DFT results

1. *CHCHCHCCCHO + *O → *CHCHCHCCCO + *OH on Ru(10-11): r2SCAN+rVV10//rev-vdW-DF2 (remark: the same calculation in rev-vdW-DF2 missed its lab check) E_TS − E_IS, with the reactants adsorbed separately as the initial state 1.96 eV
2. reaction (MeCp)* + O* → cyclo[C(CH2)CHCHCHCH]* + OH* on Ir(111): r2SCAN+rVV10//rev-vdW-DF2 (remark: the same calculation in rev-vdW-DF2 missed its lab check; the barrier may be too low, as DFT didn't follow the whole path) E_TS − E_IS, with the reactants adsorbed separately as the initial state 1.15 eV
3. *CH2C + *O → *CHC + *OH on Ni(111): rev-vdW-DF2 (remark: this method missed its lab check) E_TS − E_IS, with the reactants adsorbed separately as the initial state 1.41 eV
4. *CH3CH(CH3)NC(CH3)NC(CH3)CH3 + *O → *CH3CH(CH3)NC(CH3)NC(CH2)CH3 + *OH on Cu(111): RPBE//rev-vdW-DF2 (remark: the top lies below the separated reactants or products) E_TS − E_IS, with the reactants adsorbed separately as the initial state -0.09 eV
5. *CH2 + *O → *CH + *OH on Rh(211): RPBE//rev-vdW-DF2 E_TS − E_IS, with the reactants adsorbed separately as the initial state 1.25 eV
6. c-[C(CH2)CHCHCHCH]* + O* → c-[C(CH2)CCHCHCH]* + OH* on Pt(111): optB88-vdW//rev-vdW-DF2 (remark: the same calculation in rev-vdW-DF2 missed its lab check) E_TS − E_IS, with the reactants adsorbed separately as the initial state 1.53 eV
7. reaction MoHCp(CO)3* + O* → MoHCp(CO)2* + CO2* on Mo(110): rev-vdW-DF2 (remark: this method missed its lab check; only an estimate, as no saddle converged) E_TS − E_IS, with the reactants adsorbed separately as the initial state 1.70 eV
8. surface step TaCl5* + Al* ⟶ TaCl4* + AlCl* on Al3Ta(110) terminated by Al: r2SCAN+rVV10//rev-vdW-DF2 (remark: the same calculation in rev-vdW-DF2 missed its lab check; a lower path, on which other bonds change too, may exist) E_TS − E_IS, with the reactants adsorbed separately as the initial state 1.14 eV
9. reaction RuCl2(CO)3* + AlH2* → RuCl(CO)3* + AlH2Cl* on the Al-terminated RuAl(100) surface: RPBE//rev-vdW-DF2 (remark: only an estimate, as no saddle converged) E_TS − E_IS, with the reactants adsorbed separately as the initial state 0.82 eV
10. reaction SiH4* + Cl* → SiH3* + HCl* on Si-terminated C54-TiSi2(111): RPBE//rev-vdW-DF2 (remark: a pose with a barely broken bond is lower) E_TS − E_IS, with the reactants adsorbed separately as the initial state 1.26 eV
11. the reaction Al(C2H5)3I* + TiI3* → Al(C2H5)2I* + Ti(C2H5)I3* on Al-terminated Al3Ti(110): rev-vdW-DF2 (remark: this method missed its lab check; the barrier may be too low, as DFT didn't follow the whole path) E_TS − E_IS, with the reactants adsorbed separately as the initial state 0.58 eV
12. reaction W((CH3)3CN)2* + O* → W(CH3C(CH2)(CH3)N)((CH3)3CN)* + OH* on W(110): r2SCAN+rVV10//rev-vdW-DF2 (remark: the same calculation in rev-vdW-DF2 missed its lab check) E_TS − E_IS, with the reactants adsorbed separately as the initial state 1.39 eV
13. the reaction H2O* + O* → 2 OH* on Si-terminated PtSi(011) (axes b < a < c): rev-vdW-DF2 (remark: this method missed its lab check; the surface itself rearranges) E_TS − E_IS, with the reactants adsorbed separately as the initial state 0.01 eV
14. conversion of adsorbed AlH(CH3)2 and adsorbed RhCl(PF3)2 into adsorbed AlH(CH3)2Cl and adsorbed Rh(PF3)2 on Al/Rh-terminated RhAl(110): r2SCAN+rVV10//rev-vdW-DF2 (remark: the same calculation in rev-vdW-DF2 missed its lab check; a bond is so stretched that an adsorbate may be little more than its pieces; the barrier may be far too high, as the path may not begin at the reactant's lowest pose; only an estimate, as no saddle converged) E_TS − E_IS, with the reactants adsorbed separately as the initial state 1.55 eV
15. the reaction CoCl* + H* → Co* + HCl* on Si-terminated CoSi2(111): RPBE//rev-vdW-DF2 E_TS − E_IS, with the reactants adsorbed separately as the initial state 1.25 eV
16. the reaction Ti(C2H5)Br3* + H* → TiBr3* + C2H6* on Al-terminated γ-TiAl(110): r2SCAN+rVV10//rev-vdW-DF2 (remark: the same calculation in rev-vdW-DF2 missed its lab check; a much lower path may exist; the slab's lower magnetic state isn't used) E_TS − E_IS, with the reactants adsorbed separately as the initial state 1.41 eV